Calculated properties

r²SCAN gives tetragonal Ca2Ga3Pt4Zr (P-4m2, No. 115) a hyperbolic bandwidth of 0.00 eV and a mean imaginary part of the interband dielectric function from 800 to 2500 nm of 41.
r²SCAN gives orthorhombic In3Sc2 (Fdd2, No. 43) a hyperbolic bandwidth of 0.00 eV and a mean imaginary part of the interband dielectric function from 800 to 2500 nm of 40.
r²SCAN gives trigonal Ge2MgNi2Y (P-3m1, No. 164) a hyperbolic bandwidth of 0.00 eV and a mean imaginary part of the interband dielectric function from 800 to 2500 nm of 21.
r²SCAN predicts that YAu2Zn2 (I4/mmm) has a hyperbolic bandwidth of 0.00 eV and a mean imaginary part of the interband dielectric function from 800 to 2500 nm of 27.
r²SCAN predicts that monoclinic La4Ni2Zn3 (P2/m, No. 10) has a hyperbolic bandwidth of 0.00 eV and a mean imaginary part of the interband dielectric function from 800 to 2500 nm of 46.
r²SCAN gives Rh5SnAs (P4/mmm) a hyperbolic bandwidth of 0.00 eV and a mean imaginary part of the interband dielectric function from 800 to 2500 nm of 48.
r²SCAN predicts that hexagonal Ag3LaNi2 (P6/mmm, No. 191) has a hyperbolic bandwidth of 0.00 eV and a mean imaginary part of the interband dielectric function from 800 to 2500 nm of 52.
r²SCAN gives Ti3PN (Cmcm) a hyperbolic bandwidth of 0.00 eV and a mean imaginary part of the interband dielectric function from 800 to 2500 nm of 42.